DFT results

compound & space group & theory & remark & energy of mixing from ZrS and ZrSe in the I41md structure [meV/atom] \\
\hline
ordered ZrSe$_{0.5}$S$_{0.5}$ & Pc, #7 & DFT-r2SCAN & - & 24.79 \\
ordered ZrSe$_{0.75}$S$_{0.25}$ & C2, #5 & HSE03 & doubtful: it includes the strain energy of another functional's geometry & 16.01 \\